Simulation summary

Nb₃Al₂C (space group #213) by r2SCAN meta-GGA → formation energy -0.6 eV/atom
Y₃ZrN₄ (space group #12) by r2SCAN meta-GGA → formation energy -2.0 eV/atom